Calculated properties

Crystal & Symmetry & Method & Remark & Result \\
\hline
BaGe2O5 & Cmce & r2SCAN + spin-orbit coupling & - & valence spin splitting 0.00 meV; valence spin splitting coefficient α 0.00 eV Å; conduction spin splitting 0.00 meV; conduction spin splitting coefficient α 0.00 eV Å \\
monoclinic KInSe$_2$ (potassium indium selenide) & C2/c, monoclinic & r2SCAN+rVV10 & - & bulk modulus 23 GPa \\
rhombohedral Y-Zn-In-Al compound Y$_4$ZnInAl$_2$ & R-3m, rhombohedral & r2SCAN & metallic, and in good metals electrons carry most of the heat & bulk over shear modulus 1.71; longitudinal sound speed 4.76 km/s; transverse sound speed 2.73 km/s; mean sound speed 3.03 km/s; Debye temperature 313 K; minimum lattice thermal conductivity 0.68 W/(m K) \\
tetragonal Sc$_5$SbTe$_4$ & I4/m, tetragonal & r2SCAN+rVV10 & - & wavelength (dip in reflectance) 720 nm; reflectance (dip in reflectance) 21 % \\
RaCa2As2 & P-3m1 & r2SCAN+rVV10 & - & field gradient Vzz (As) 1.48 ×10²¹ V/m²; field gradient's asymmetry (As) 0.00; quadrupole coupling size (As) 11.1 MHz; highest NQR line (As) 5.55 MHz \\
orthorhombic K$_8$Sb$_2$Po & Immm, orthorhombic & HSE06 & - & theoretical band gap 1.02 eV \\
CrFe4Al3 & P4/mmm & r2SCAN & metallic, and in good metals electrons carry most of the heat & bulk over shear modulus 1.81; longitudinal sound speed 6.32 km/s; transverse sound speed 3.57 km/s; mean sound speed 3.97 km/s; Debye temperature 513 K; minimum lattice thermal conductivity 1.4 W/(m K) \\
orthorhombic LaMnInSe$_3$ (lanthanum manganese indium selenide) & Cmcm, orthorhombic & r2SCAN+rVV10 & - & distance to the next valence band of its spin 0.08 eV \\
hexagonal Cu-In compound Cu$_5$In & P-62m, hexagonal & r2SCAN & - & field gradient Vzz (In) 3.50 ×10²¹ V/m²; field gradient's asymmetry (In) 0.00; quadrupole coupling size (In) 65.3 MHz; highest NQR line (In) 10.9 MHz \\
Li4La3Ge4 & Immm & r2SCAN & - & resistivity times mean free path along worst axis 60.9 ×10⁻¹⁶ Ω m² \\
rhombohedral Na$_3$Ag$_5$F$_8$ (sodium silver fluoride) & R-3m, rhombohedral & r2SCAN & - & electron density of states mass 0.51 m_e; effective density of conduction states at 300 K 9.2e+18 per cm³; distance to the next conduction band 4.22 eV; hole mass 1.5 m_e; hole density of states mass 8.1 m_e; effective density of valence states at 300 K 5.8e+20 per cm³ \\
Na4PaU3N8 & R-3m & r2SCAN & - & electrons per atom (filled shells, Pa 6d) 1.9; band centre from the valence band top (filled shells, Pa 6d) -3.67 eV; electrons per atom (filled shells, Pa 5f) 1.5; band centre from the valence band top (filled shells, Pa 5f) -2.43 eV; electrons per atom (filled shells, U 6d) 1.8; band centre from the valence band top (filled shells, U 6d) -3.64 eV \\
monoclinic LiAg$_3$Ir$_2$O$_6$ (lithium silver iridium oxide) & C2/m, monoclinic & r2SCAN & - & elastic constant (C11) 125 GPa; elastic constant (C12) 77.3 GPa; elastic constant (C13) 96.6 GPa; elastic constant (C22) 116 GPa; elastic constant (C23) 87.8 GPa; elastic constant (C33) 307 GPa \\
tetragonal V-Ni-Pd compound VNiPd$_{14}$ & P4/mmm, tetragonal & r2SCAN & - & quadrupole coupling size (Ni) 31.6 MHz; highest NQR line (Ni) 15.8 MHz \\
C8H8Ag2CoN6O11 & P-1 & r2SCAN+rVV10 shifted to the HSE06 gap & - & refractive index at long wavelengths 1.76; electronic permittivity 3.09; refractive index at 589 nm 1.79; birefringence at long wavelengths 0.209; birefringence at 589 nm 0.224; Abbe number 32 \\
Tl2SrPuS4 & P2/m & HSE06 & - & theoretical band gap 0.78 eV \\